First-principles data

formula, case, functional, remark, result
wurtzite gallium mononitride, "Mg_Ga-Al_Ga pair, charge 0, spin 1/2, about C1 symmetry, nucleus: N with 3 Ga at 1.90 to 1.91 Å and 1 Mg at 2.04 Å, 3.34 Å from the atom with the most spin", DD-PBE0 on HSE06 geometries, may not be the lowest state of this charge; not fully relaxed; the cell is far too small for this state, a_iso(¹⁴N) 0.58 MHz; nitrogen-14 anisotropic hyperfine parameter (A∥ − a)/2 1.64 MHz; ¹⁴N quadrupole coupling constant e²qQ/h -1.89 MHz; spin density integrated over the atom's Voronoi cell 0.030 electrons
w-aluminium nitride, "V_Al-Ga_Al pair, charge -2, spin 1/2, about Cs symmetry, nucleus: N with 3 Al at 1.79 to 1.80 Å, 3.49 Å from the atom with the most spin", PBEsol on HSE06 geometries, "rough, as it's sensitive to the k-mesh", a_iso(¹⁴N) 0.52 MHz; nitrogen-14 anisotropic hyperfine parameter (A∥ − a)/2 1.91 MHz